According to DFT-HSE06, orthorhombic intermetallic ScNbMoGa (Cmm2, no. 35) has an electronic DOS in a window of about ±0.4 eV centered on the Fermi energy of 0.491 states/eV per atom.
At the r2SCAN+SOC level, monoclinic InGeSn₄Te₆ (C2/m, no. 12) shows an electronic DOS in a window of about ±0.4 eV centered on the Fermi energy of 0.239 states/eV per atom.
According to BEEF-vdW, YCoC (P42/mmc) has an electronic DOS in a window of about ±0.4 eV centered on the Fermi energy of 0.660 states/eV per atom, a spin polarisation of the electronic states near the Fermi level of -31.10 % and a highest spin magnetic moment among all atomic sites of 0.536 Bohr magnetons.
According to DFT-HSE06, trigonal TaSi₅C₆ (P3m1, no. 156) has an electronic DOS in a window of about ±0.4 eV centered on the Fermi energy of 0.126 states/eV per atom.
At the rVV10 level, trigonal TaMo₃Se₇Te (P3m1, no. 156) (external pressure of 1.5 GPa) shows an electronic DOS in a window of about ±0.4 eV centered on the Fermi energy of 0.259 states/eV per atom.
According to DFT-HSE06, triclinic platinum silicide Pt₅Si (P1̄, no. 2) has an electronic DOS in a window of about ±0.4 eV centered on the Fermi energy of 0.540 states/eV per atom.
At the r2SCAN+D3(BJ) level, tetragonal intermetallic Zn₂InHgAl₂ (P4mm, no. 99) (remark: doubtful) shows an electronic DOS in a window of about ±0.4 eV centered on the Fermi energy of 0.294 states/eV per atom.
At the DFT-HSE06 level, cubic magnesium lutetium oxide MgLu₃O (Pm3̄m, no. 221) shows an electronic DOS in a window of about ±0.4 eV centered on the Fermi energy of 0.481 states/eV per atom, a Hill shear modulus of 51.37 GPa, an E_VRH of 125.7 GPa, a maximum zone-centre vibrational frequency of the computational cell of 350.5 cm⁻¹, a Poisson's ratio (Hill) of 0.223 and an isotropic aggregate VP of 4.017 km s⁻¹.
According to DFT-PBEsol, tetragonal yttrium niobium vanadium silicide Y₄NbV₃Si₄ (I4̄2m, no. 121) (remark: doubtful: two programs disagree under PBEsol) has an electronic DOS in a window of about ±0.4 eV centered on the Fermi energy of 0.805 states/eV per atom.
According to r2SCAN+SOC, SrCu2Ga (C2/m) (remark: doubtful) has an electronic DOS in a window of about ±0.4 eV centered on the Fermi energy of 0.498 states/eV per atom.
According to DFT-PBEsol, tetragonal barium magnesium zinc germanide Ba₄MgZn₃Ge₄ (I4̄2m, no. 121) has an electronic DOS in a window of about ±0.4 eV centered on the Fermi energy of 0.206 states/eV per atom.
At the optB88-vdW level, 4Hb-tantalum(IV) sulfide shows an electronic DOS in a window of about ±0.4 eV centered on the Fermi energy of 0.551 states/eV per atom.